Computed values

gaseous ZnMe(CH2Ph), name: (benzyl)(methyl)zinc by G0W0@ωB97X-D3(BJ)//ωB97X-D3(BJ) (remark: not checked against measurements) -> E_B of occupied level 8 (numbered from the HOMO, degenerate levels grouped) 13.5 eV, E_B of occupied level 9 (numbered from the HOMO, degenerate levels grouped) 13.5 eV, E_B of occupied level 10 (numbered from the HOMO, degenerate levels grouped) 13.8 eV, E_B of occupied level 11 (numbered from the HOMO, degenerate levels grouped) 14.2 eV, E_B of occupied level 12 (numbered from the HOMO, degenerate levels grouped) 15.1 eV, E_B of occupied level 13 (numbered from the HOMO, degenerate levels grouped) 15.3 eV
gaseous AlMe2(nPr), name: dimethyl(propyl)aluminium by G0W0@ωB97X-D3(BJ)//ωB97X-D3(BJ) (remark: not checked against measurements) -> E_B of occupied level 8 (numbered from the HOMO, degenerate levels grouped) 13.8 eV, E_B of occupied level 9 (numbered from the HOMO, degenerate levels grouped) 15.1 eV, E_B of occupied level 10 (numbered from the HOMO, degenerate levels grouped) 15.6 eV, E_B of occupied level 11 (numbered from the HOMO, degenerate levels grouped) 19.2 eV, E_B of occupied level 12 (numbered from the HOMO, degenerate levels grouped) 21.7 eV, E_B of occupied level 13 (numbered from the HOMO, degenerate levels grouped) 24.6 eV
gaseous MgEt(NH2), name: amido(ethyl)magnesium by G0W0@ωB97X-D3(BJ)//ωB97X-D3(BJ) (remark: not checked against measurements) -> E_B of occupied level 8 (numbered from the HOMO, degenerate levels grouped) 15.1 eV, E_B of occupied level 9 (numbered from the HOMO, degenerate levels grouped) 19.5 eV, E_B of occupied level 10 (numbered from the HOMO, degenerate levels grouped) 23.4 eV, E_B of occupied level 11 (numbered from the HOMO, degenerate levels grouped) 24.9 eV